Simulation summary

At the r²SCAN+rVV10 level, a free-standing (110) film of 6 cation layers cut from tetragonal (P42/nmc) ZrO2 (indexed on a 3.6 × 3.6 × 5.2 Å cell, with 1 HF taken up on each face per 26 Å² cell) (remark: not checked against measurements; it may have no barrier to the lower form; only metastable) shows a surface stress component parallel to the 5.08 Å lattice vector (positive = tensile) of 1.43 N/m, an in-plane surface stress normal to the 5.08 Å lattice vector (positive = tensile) of 3.48 N/m and a magnitude of the surface shear stress along the 5.08 Å cell edge of 0.02 N/m.
According to RPBE, diffusion of interstitial Ir along the Σ3(111)[11̄0] symmetric tilt grain boundary of IrAl with the CsCl structure (remark: not checked against measurements) has a [11̄0] migration barrier of 2.54 eV, a [112̄] migration barrier of 2.54 eV, a lowest-direction migration energy relative to bulk of 1.97 eV and a migration barrier in the easiest direction minus the bulk's, plus the segregation energy of -5.86 eV.
At the r²SCAN+rVV10 level, N in place of O at the 180° domain wall on (010) in polar orthorhombic (Pca21) ZrO2 (with the tetragonal pattern reversed and the polar layers in register, which is locally Pbca, charge -1, defect at (0.25, 0.75, 0.25) of the non-polar parent's cell, 3-fold O site, one defect per 54 Å² of wall, wall moving with oxygen crossing the cation plane) (remark: not checked against measurements) shows a domain-wall motion barrier without the defect, for the same wall area of 0.656 eV.
According to r²SCAN-D4/SMD//B3LYP-D4, the Si-O bond-breaking step for hydridosilsesquioxane (cluster model SiH₃-OSiH₃) reacting with HF₂⁻ in water (3 extra explicit H2O, [etchant] = 1 M, associative pathway) (remark: this method missed its lab check) has a Gibbs free energy barrier at 25 °C (largest rise from the reactants or any preceding minimum) of 56.2 kJ mol⁻¹ and a log10 of the Eyring rate constant per bond (s⁻¹) at 25 °C and 1 M etchant of 3.0.